[GGA-PBEsol] Cs2RbKCl2F2 [P2/m]: calculated band gap = 4.75 eV
[HSE06] V2MoPd [P4/nmm]: calculated band gap = 0.00 eV
[HISS] dizirconium silicide [I4/mcm], in the unit cell of Zr2Ge: calculated band gap = 0.00 eV [experimental value: unstrained Zr2Si (tetragonal, I4/mcm): band gap 0 eV (metallic, no gap)]
[HSE06] CrB-type YGe [Cmcm], +1.2% shear strain between [010] and [100]: calculated band gap = 0.00 eV [experimental value: unstrained YGe (Cmcm): band gap 0 eV (metallic, no gap)]
[HSE06] ZrNi2Cu [P4/mmm], in the unit cell of TiNi2Cu: calculated band gap = 0.00 eV
[LDA] K3RbTl4S4 [P3m1]: calculated band gap = 1.52 eV
[GGA-PBEsol] Hf2OS [P63/mmc]: calculated band gap = 0.00 eV
[HSE06] LiFeSeS [I212121] (remark: not the ground state; doubtful): calculated band gap = 0.00 eV
[DD-r²SCANH] Sr4AsBiO [I4mm]: calculated band gap = 2.10 eV
[mBEEF] Ga3Al2P2Sb3 [R3m], applied [11-20]–[1-100] shear of +6.75% (remark: doubtful: so small a gap may close between the k-points): calculated band gap = 0.07 eV
[HSE06] CsPbSb [P63mc]: calculated band gap = 0.71 eV
[PBEsol+U+D3] AgCuAl2O4 [P-6m2]: calculated band gap = 1.38 eV